Calculated properties

[transition-state theory on ωB97M-V//r²SCAN+rVV10] amorphous SiO2 with 4.1×10¹⁴ OH/cm², reaction O-H* + Ru(tmm)(CO)3 → O-Ru(CO)3(tmm·H)* (Ru(tmm)(CO)3 = tricarbonyl(trimethylenemethane)ruthenium) at a full inhibitor layer of benzotriazole (bound by benzotriazole + OH* → C6H4N3* + H2O; 2.1 per nm²), 1.45 nm² surface unit cell, gas-phase pressure of 10 Pa (remark: not checked against measurements; one patch of a glass that a learned potential made; the slab has a lower form; with estimated vibrations): log10 of the rate constant of the reaction from the adsorbed state in s⁻¹ (250 °C) = -1.0
[rev-vdW-DF2//r²SCAN+rVV10] rearranged bare monoclinic HfO2(001) after replacement of 5.7 O/nm² with 2 Br each, reaction O(surface) + 2 HBr(g) → 2 Br(surface) + H2O(g), cell area 1.05 nm² (remark: not checked against measurements; a rebuilt layer, which a real surface needn't reach): mean reaction energy (from zero up to this coverage) = -1.06 eV, mean reaction energy (from 2.8 per nm² up to this coverage) = -0.46 eV
[r2SCAN] nitrogen substituting for oxygen in amorphous indium gallium zinc oxide (In:Ga:Zn = 1:4:1), charge 0, with N bonded to Zn at 1.97 Å, Ga at 2.00 Å, Zn at 2.02 Å, In at 2.17 Å (remark: a learned potential made the glass): Bader charge of that N = -1.23 e
[r²SCAN+rVV10] bare Cu(111) surface, reaction Hf(NMe2)4 → C8H23HfN4* + H* (by C-H scission; Hf(NMe2)4 = tetrakis(dimethylamido)hafnium) at a full inhibitor layer of HCOOH (bound by HCOOH → CHO2* + ½ H2; 6.7 per nm²), less one molecule per cell,, supercell area of 1.48 nm² (remark: not checked against measurements; the inhibitors move aside, over an unknown barrier): reaction energy (from the separated reactants to the adsorbed products) = -1.83 eV
[transition-state theory on r²SCAN+rVV10] bare Ru(0001) surface, reaction MoO2Cl2 → MoO2Cl* + Cl* at a full inhibitor layer of aniline (bound by aniline → C6H6N* + ½ H2; 1.9 per nm²), less one molecule per cell,, 1.57 nm² surface unit cell, gas-phase pressure of 10 Pa (remark: not checked against measurements; an upper limit; with estimated vibrations): log10 of the net rate per site in s⁻¹, ignoring competing reactions (250 °C) = 4.2, log10 of the net rate per site in s⁻¹, ignoring competing reactions (400 °C) = 4.2, log10 of the net rate per site in s⁻¹, ignoring competing reactions (550 °C) = 4.1
[HSE06] IGZO in P2/m, oxygen-site nitrogen neighboring oxygen-site nitrogen (NO–NO), Ga and Zn ordered in rows, charge +3, spin 1/2, on the O site with 2 Ga and 2 Zn at a mean 1.99 Å and the O site with 1 Ga and 3 In at a mean 2.15 Å, about Cs symmetry: net spin on all the Ga atoms = 0.05 electrons, net spin on all the In atoms = 0.03 electrons, net spin on all the N atoms = 0.79 electrons, net spin on all the O atoms = 0.09 electrons, net spin on all the Zn atoms = 0.03 electrons
[r²SCAN+rVV10 on rescaled rev-vdW-DF2 geometries] substitutional copper impurity on a host site 0.7 Å below the stepped (211) face of iridium (remark: the same calculation in rev-vdW-DF2 missed its lab check on pure metals): substitution energy (Cu taken from solid Cu, Ir returned to solid Ir) = 0.02 eV, segregation energy (from the like site 4.6 Å deep, negative if this site is favored) = -0.51 eV
[r2SCAN] MoSi2 in I4/mmm, Na on Si's site: Bader charge of Na = 0.72 e, magnetic moment of Na = 0.0 μB, relaxation volume = 6.5 Å³, shortest Na-Si distance = 2.60 Å, shortest Na-Mo distance = 2.72 Å